Task: estimate the r2SCAN+rVV10//rev-vdW-DF2 result for the reaction Ru(cod)(CO)3* → Ru(CO)3* + cod* on Ru(0001) precovered with 7.5 CO per nm² (1.59 nm² cell, cod: 1,5-cyclooctadiene) (remark: the same calculation in rev-vdW-DF2 missed its lab check on clean surfaces' barriers; only an estimate, as no saddle converged).
Answer: TS energy vs. gas-phase reactant -1.77 eV and coverage-induced shift of the transition-state energy from its clean-surface value, both relative to the gas phase 0.80 eV

Q: What does rev-vdW-DF2 give for the reaction CH3CHCH2* → CH2CHCH2* + H* on Al/Rh-terminated RhAl(110) precovered with 5.9 Al(CH3) per nm² (1.01 nm² cell) (remark: not checked against measurements; the surface itself rearranges; an adsorbed state may be short-lived)?
A: The ΔEr (each adsorbed species calculated separately) is 1.22 eV.

Task: estimate the optB88-vdW//rev-vdW-DF2 result for the reaction Rh(CH2CHCH2)(CO)2* → Rh(CO)2* + CH2CHCH2* on Si-terminated MnP-type RhSi(011) (axes b < a < c) precovered with 3.8 CH2CHCH2 per nm² (slab area 1.58 × 10⁻¹⁴ cm² per cell) (remark: the same calculation in rev-vdW-DF2 missed its lab check on clean surfaces' barriers; the layer has a lower arrangement that the search missed; the saddle has no imaginary mode on a rigid slab; the surface itself rearranges; any barrier to entering the layer is left out).
Answer: TS energy vs. gas-phase reactant -1.32 eV

Q: What does RPBE give for bulk diffusion of Ru in Cu (remark: the same calculation in r2SCAN missed its lab check)?
A: The Ru–V pair migration energy (Cu sites) is 1.22 eV.

Q: What does rev-vdW-DF2 give for the band of the antisymmetric C-H stretch of CH3 bonded to N (the lower in wavenumber of 2 such; 6 modes per cell) at the reacting site after the step O-Mo(NMe2)3* → O-MoH(NMe2)2* + MeN=CH2 (earlier: Mo(NMe2)4 binds at O-H and loses NMe2 as HNMe2) on alpha-cristobalite SiO2 (101) surface carrying 4.9 × 10¹⁴ single silanols/cm² (computational cell 1.6 nm² in area) (remark: not checked against measurements; the product may have lower forms)?
A: The integrated IR absorption intensity per cell, polarised along the surface normal is 30 km/mol.

Task: estimate the LAK on r2SCAN geometries result for an O atom (bonded to 1 Ga and 2 Zn at 1.81 to 1.94 Å) in amorphous indium gallium zinc oxide with an atomic ratio of In:Ga:Zn = 3:1:1 (undefected host, quenched structure no. 5) (remark: such values missed their lab check; a learned potential made the glass).
Answer: NQCC C_Q for ¹⁷O 4.41 MHz

Q: What does DFT-HSE06 give for F at an interstitial site next to O-site N in monoclinic zirconia [No. 14] (charge -1, spin 1/2, on the O site with 3 Zr at a mean 2.09 Å, about C1 symmetry, nucleus: O with 3 Zr at 2.05 to 2.11 Å, 2.45 Å from the atom with the most spin) (remark: this charge is never the stable one; the sign means little, as η is near 1)?
A: The e²qQ/h for ¹⁷O is 0.66 MHz and the η is 0.92.

Q: What does PBEsol on HSE06 geometries give for Si-site Pt in 4H-silicon carbide (4H polytype, charge 0, spin 1, on the hexagonal site of Si, about Cs symmetry, nucleus: C with 3 Si at 1.85 to 1.86 Å and 1 Pt at 2.09 Å, 2.09 Å from the atom with the most spin) (remark: the ground state is unsure)?
A: The ¹³C Fermi contact term a is 17.3 MHz, the dipolar ¹³C hyperfine coupling constant T (A∥ = a_iso + 2T) is 8.93 MHz and the integrated spin magnetization in the atom's Voronoi volume is 0.232 electrons.

Task: estimate the harmonic transition-state theory on rev-vdW-DF2 result for H2O* dissociation to OH* + H* on I/Mo(321) with 6.3 I atoms/nm² (slab area 1.11 × 10⁻¹⁴ cm² per cell) (remark: this method missed its lab check on clean surfaces' barriers).
Answer: log10(k1/s⁻¹), forward step, T = 200 °C 9.5, log10(k1/s⁻¹), forward step, T = 300 °C 10.0, log10(k1/s⁻¹), forward step, T = 400 °C 10.4 and base-10 logarithm of the per-site reverse rate constant in s⁻¹ at 300 °C and unit coverages -0.3

Q: What does a mean-field microkinetic model on rev-vdW-DF2 (worse than guessing on published processes) give for thermal ALD of ZrAl3 on Al-terminated D023-ZrAl3(110) from ZrCpCl3, then Al(N(CH3)2)3, then H2 (doses: 10 Pa for 2 s then 100 Pa for 10 s then 100 Pa for 10 s, with 5 s purges) (remark: this model missed its lab check; the model has no sink for the precursor's carbon, so any that stays limits growth; saturation is unsure, as dense layers rebuild the surface; no growth of ZrAl3, with solid ZrN favoured; that may be false, as this functional puts deposition too far uphill)?
A: The net areal density of Al atoms added per cycle at 100 °C is -0.0060 atoms/nm² and the net areal density of Zr atoms added per cycle at 100 °C is 0.00 atoms/nm².

Task: estimate the RPBE//rev-vdW-DF2 result for the SiH2CH3 adsorbate on the NiSi(111) slab with mixed Ni–Si termination and a pre-existing adlayer of 2.6 PF3 units per nm² (slab area 1.16 × 10⁻¹⁴ cm² per cell) (remark: the same calculation in rev-vdW-DF2 missed its lab check on clean surfaces; the layer rearranges into a higher form than its reference, and a lower one may exist).
Answer: formation energy referenced to gas-phase CH4, SiH4 and H2 0.36 eV and change in adsorbate binding energy from the clean surface (positive = weakened, negative = strengthened) 0.51 eV

Task: estimate the DFT-PBEsol result for LiIr3 [No. 44] (remark: not checked against measurements).
Answer: AFS (sum of spin-up and spin-down) 40.0 Å⁻², mean Fermi velocity vF 5.66 ×10⁵ m/s and N(EF) 0.697 states/(eV atom)